When Ti-doped polar orthorhombic ZrO₂ (Pca2₁) with Ti on 6.25% of cation sites ((111) film, -2% biaxial strain, one Zr₃₀Ti₂O₆₄ SQS) is calculated with r²SCAN+rVV10, the volume per cation site is 32.78 Å³, the mean polar displacement of the anions from their fluorite sites is 0.306 Å and the mean in-plane stress (positive if tensile) is -8.2 GPa. We ran rev-vdW-DF2 on a pseudomorphic Co overlayer on Mo(110) (remark: the same calculation in r2SCAN+rVV10 missed its lab check on wetting) and found that its energy per atom to add monolayer 1 from the unstrained bulk metal (negative if it wets) is 0.08 eV, its energy per atom to add monolayer 2 from the unstrained bulk metal is 0.30 eV, its energy per atom to add monolayer 3 from the unstrained bulk metal is 0.34 eV, its change in surface energy from the first monolayer, against the bulk metal is 0.17 J/m² and its binding energy per atom of the first monolayer against free atoms (positive if bound) is 5.09 eV. When an unsupported 5-cation-layer Hf₀.₅Zr₀.₅O₂ (101) slab cleaved from the tetragonal P42/nmc phase (1 O replaced (2 F for each) per 45 Å² surface cell per side, layer-by-layer Hf/Zr ordering, indices of the 3.6 × 3.6 × 5.2 Å bulk cell) is calculated with r²SCAN+rVV10 (remark: not checked against measurements), the mean cation Bader charge in cation layer 1 (counted from the face with the higher vacuum level) is 2.68 e, the mean cation Bader charge in cation layer 2 (counted from the face with the higher vacuum level) is 2.68 e, the mean cation Bader charge in cation layer 3 (counted from the face with the higher vacuum level) is 2.68 e, the mean cation Bader charge in cation layer 4 (counted from the face with the higher vacuum level) is 2.68 e and the mean cation Bader charge in cation layer 5 (counted from the face with the higher vacuum level) is 2.68 e. We ran transition-state theory on HSE06-D3(BJ)//r²SCAN+rVV10 on butanal adsorbed on amorphous MoO₃, OH coverage 4.1 nm⁻² (native MoOx model) (1.46 nm² slab cell, gas phase at 10 Pa) (remark: not checked against measurements; one patch of a glass that a learned potential made) and found that its log10 of the equilibrium fractional coverage by the intact molecule, ignoring reactions (250 °C) is -5.4. When a surface Rh atom (bonded to 9 Rh, and to O and C of the adsorbate; level with the adsorbate-free surface's top heavy atom) beside the adsorbed product of the step CoCp(CO)2 → Co(C5H5)(CO)* + CO* on bare Rh(111) (coverage 1.01 per nm²) is calculated with PBEsol ΔSCF on r²SCAN+rVV10 geometries (remark: its lab check passed, but had no case like this; the product may have lower forms), the core-level Rh 3d5/2 binding energy (from the Fermi level, calibrated to one measured line) is 307.03 eV and the core-level Rh 3d5/2 binding-energy shift (relative to the substrate's own line) is -0.19 eV. When an O atom (neighbours Ga at 1.93 Å (which has 3 O), Zn at 1.97 Å (4 O), Ga at 2.05 Å (5 O), In at 2.25 Å (5 O); 2.41 Å from the defect) at an O vacancy holding one H (charge 0; as H on metal; the missing O was bonded to 1 In and 2 Ga; nearest metals Ga at 1.8 Å, Ga at 1.9 Å, In at 2.2 Å, Ga at 3.5 Å and Ga at 3.8 Å) in amorphous In-Ga-Zn oxide (In:Ga:Zn = 2:3:1) is calculated with HSE06 on r²SCAN geometries (remark: a learned potential made the glass; this form is never the stable one in HSE06), the net s spin on the atom (in its PAW sphere) is 0.006 electrons and the net p spin on the atom (in its PAW sphere) is 0.036 electrons. We ran DFT (PBEsol) on wurtzite Al₀.₇₅Sc₀.₂₅N co-doped with Mg (4.17% of cation sites) and Zr (4.17% of cation sites) (zero stress, one Al₃₂Sc₁₂Zr₂Mg₂N₄₈ special quasirandom structure (SQS), single-domain) (remark: the same calculation in r2SCAN+rVV10 missed its lab check) and found that its piezoelectric constant d33 is 24.7 pm/V, its piezoelectric constant d31 is -9.0 pm/V, its piezoelectric constant d15 is -3.1 pm/V and its piezoelectric constant d33,f of a clamped film (along c) is 12.96 pm/V. When a short-circuited SrRuO₃/PbTiO₃/SrRuO₃ (001) capacitor with a tetragonal P4mm film and SrO-terminated electrodes (17 cation planes thick, ending in TiO2, cubic perovskite SrRuO3 strained to fit the film, abrupt single-domain model, with Hf in place of all the outermost cations at its top interface, polarized toward the top interface) is calculated with RPBE on r²SCAN+rVV10 geometries (remark: not checked against measurements; sensitive to spin; a band edge is near the Fermi level in r2SCAN+rVV10, so carriers may spill into the film; sensitive to spin in the reference capacitor; carriers spilled into the film in r2SCAN+rVV10, so barriers and fields reflect a pinned band edge, not the interface in the reference capacitor), the shift of the top interface's electron barrier from the stoichiometric interface's is 0.11 eV. When the gas-phase dissociative ionization e⁻ + TaO(OMe)2 → Ta(OMe)2⁺ + O + 2 e⁻ is calculated with ωB97M-V//ωB97X-D3(BJ) (remark: not checked against measurements; a ground state's spin is unsure), the thermochemical threshold energy at 0 K is 14.24 eV. When a tin dopant on a zinc site in wurtzite OZn in P6₃mc (charge +1, spin 1/2, about C3v symmetry, nucleus: O with 1 Sn at 2.02 Å and 3 Zn at 2.04 Å, 2.02 Å from the atom with the most spin, mean of 4 alike) is calculated with r²SCAN on HSE06 geometries (remark: probably depends on the cell's size; in a test radical the isotropic part was over 25% off the all-electron value), the isotropic ¹⁷O hyperfine coupling a is -105 MHz and the axial ¹⁷O hyperfine coupling b (A∥ = a + 2b) is -7.07 MHz. When cleavage fracture on (0001) planes in La₂O₃ in P-3m1 (A-type structure, cut between atomic planes 1.79 Å apart, with O outermost on both sides) is calculated with PBEsol on rescaled r²SCAN geometries (remark: not checked against measurements), the relaxed work of separation (both faces together, in the 1×1 cell) is 1.535 J/m², the rigid work of separation (both faces together, unrelaxed) is 1.554 J/m² and the peak traction (in rigid separation, estimated at r2SCAN's peak opening) is 13.8 GPa. We ran harmonic transition-state theory on r²SCAN+rVV10//rev-vdW-DF2 on the surface step Ru(C₂H₅)* + O* → Ru(CH₃CH)* + OH* on the (10-15) face of ruthenium (remark: the same calculation in rev-vdW-DF2 missed its lab check on barriers) and found that its log10 of the forward rate constant in s⁻¹ (200 °C, per site at unit coverages) is 0.5, its log10 of the forward rate constant in s⁻¹ (300 °C, per site at unit coverages) is 2.6, its log10 of the forward rate constant in s⁻¹ (400 °C, per site at unit coverages) is 4.1 and its log10 of the backward rate constant in s⁻¹ (300 °C, per site at unit coverages) is 3.7.